Compound; Space group; Case; Theory; Remark; Result
tetragonal KScTi2O6; P4/mmm; -; r²SCAN; -; reciprocal of the direction-averaged inverse hole effective mass 1.162 mₑ
rhombohedral In3GaO6; R3; -; mBJ; doubtful; reciprocal of the direction-averaged inverse hole effective mass 2.056 mₑ
monoclinic ScCu2InO4; P2/m; -0.5% biaxial strain in the (001) plane; mBJ; doubtful; reciprocal of the direction-averaged inverse hole effective mass 4.667 mₑ
orthorhombic Sc6InN7; Immm; -; PBE; -; reciprocal of the direction-averaged inverse hole effective mass 0.402 mₑ
trigonal K3NaTe2O6; P-3; -3.6% biaxial strain in the (0001) plane, other dimensions held; PBE+D3(BJ); -; reciprocal of the direction-averaged inverse hole effective mass 2.002 mₑ
HgZnS2; P63mc; at 1.5 GPa; PBE+U; -; reciprocal of the direction-averaged inverse hole effective mass 0.246 mₑ
orthorhombic RbMgHBr2; Pmmm; -; PBEsol; doubtful; reciprocal of the direction-averaged inverse hole effective mass 1.469 mₑ
cubic PbTiO3; Pm-3m; on the lattice of PbZrO3; LDA; doubtful; reciprocal of the direction-averaged inverse hole effective mass 1.673 mₑ
cubic Ca3VO4; Pm-3m; -; PBEsol; -; "reciprocal of the direction-averaged inverse hole effective mass 3.334 mₑ; shear modulus (VRH average) 88.48 GPa; Young's modulus (Voigt–Reuss–Hill average) 216.5 GPa; ω_max(Γ) of the simulation cell 503.2 cm^-1; maximum atom-resolved spin moment 2.174 Bohr magnetons; Voigt-Reuss-Hill Poisson ratio ν_VRH 0.223"
ferroelectric orthorhombic ZrO2; -; +3% biaxial strain in the (100) plane; r²SCAN; -; "reciprocal of the direction-averaged inverse hole effective mass 1.396 mₑ; energy difference ΔE with respect to the unstrained lattice 27.97 meV atom⁻¹; avg. in-plane stress (+ = tension) 12.95 GPa"
tetragonal BaSrHf2O6; P4/mmm; +1.5% biaxial strain in the (110) plane; PBEsol; doubtful; reciprocal of the direction-averaged inverse hole effective mass 1.211 mₑ
rhombohedral Li2TaNbO6; R-3; +1.6% biaxial strain in the (0001) plane; PBEsol; -; "reciprocal of the direction-averaged inverse hole effective mass 1.775 mₑ; energy difference ΔE with respect to the unstrained lattice 3.675 meV atom⁻¹; avg. in-plane stress (+ = tension) 3.770 GPa"
orthorhombic HfZrO4; Pmmn; +1.6% biaxial strain in the (001) plane; PBE; doubtful; reciprocal of the direction-averaged inverse hole effective mass 1.447 mₑ
monoclinic Ge3Sc2Se3Te3; C2/m; +0.8% uniaxial strain along [001]; PBE; doubtful: the gap is so narrow that the bands may be inverted; reciprocal of the direction-averaged inverse hole effective mass 0.349 mₑ
Cd2InAl3O8; Cm; +4.5% biaxial strain in the (001) plane; PBEsol; -; "reciprocal of the direction-averaged inverse hole effective mass 2.144 mₑ; energy difference ΔE with respect to the unstrained lattice 31.97 meV atom⁻¹; avg. in-plane stress (+ = tension) 9.867 GPa"
orthorhombic Pb2ZrTiO6; Pmm2; -; RPBE; doubtful; reciprocal of the direction-averaged inverse hole effective mass 0.535 mₑ